Computed values

Hf3FeAl3Si2 (space group P-62m, #189)
functional: r2SCAN
volume dependence of the magnetic moment, ∂ln m/∂ln V: 6.11
bulk modulus: 139 GPa

RbKAgP (space group P21/m, #11)
functional: r2SCAN+rVV10
density of states effective mass for electrons: 0.48 m0
CB effective density of states at 300 K: 8.3e+18 cm^-3
E_CB2 − E_CB1: 0.40 eV
effective mass (holes): 4.5 m0
hole DOS effective mass: 7.4 m0
valence band effective density of states Nv at 300 K: 5.1e+20 cm^-3

Mg2BiS (space group R-3m, #166)
functional: r2SCAN
nearest-neighbour Mg–S distance: 2.64 angstrom
nearest-neighbour Mg–Bi distance: 3.03 angstrom

Ba2Cu(OH)6 (space group P21/c)
functional: r2SCAN+U
average spin moment per Cu atom including induced moments: 1 μB

UTe2I2 (space group C2/m, #12)
functional: r2SCAN+rVV10 shifted to the HSE06 gap
refractive index at 589 nm for light polarized along b: 2.44
n(589 nm) at 50° from c: 2.46
principal refractive index at 589 nm (28° from a): 3.42

Y2Rh6P (space group Fm-3m, #225)
functional: r2SCAN
calculated band gap: 0.0 eV

Zr5Si3P (space group P63/mcm, #193)
functional: r2SCAN
formation energy per atom: -1.0 eV per atom

Ba2MnTe2F2 (space group P-4m2)
functional: r2SCAN+rVV10
electron occupation of the 5p subshell per barium atom: 6.0
normalized first moment of the occupied Ba 5p projected density of states about the VBM: -12.52 eV
electron occupation of the 3d subshell per manganese atom: 5.4
normalized first moment of the occupied Mn 3d projected density of states about the VBM: -2.72 eV
electron occupation of the 5s subshell per tellurium atom: 1.8
normalized first moment of the occupied Te 5s projected density of states about the VBM: -10.01 eV